Calculated properties

the gas-phase dissociative ionization e⁻ + Sc(OH)(OEt)2 → Sc(OH)(OEt)⁺ + OEt + 2 e⁻ | CCSD(T)//ωB97X-D3(BJ) (remark: not checked against measurements; a structure keeps a stray imaginary mode) | 0 K thermochemical threshold energy 10.89 eV